Computed values

orthorhombic magnesium chromium nitride Mg3CrN4 [Pmn2_1, orthorhombic]; r²SCAN; mass density: 3.14 g/cm³; ΔE vs. competing phases: -48 meV/atom; cohesive energy (E_coh): 4.35 eV atom⁻¹
CuNiMnO4 [Imma]; r2SCANh; largest site-resolved magnetic moment: 2.61 Bohr magnetons; μ0M: 0.66 T
BeTe [F-43m]; r2SCAN+rVV10, from the elastic constants; longitudinal elastic wave velocity of the polycrystalline aggregate: 4.83 km/s; shear-wave speed in the polycrystal: 2.91 km/s; Debye temperature θD calculated from elastic constants: 338 K
rhombohedral holmium bismuth sulfide HoBiS3 [R3c, rhombohedral]; HSE06 (remark: 4f levels left out); computed band gap Eg: 2.49 eV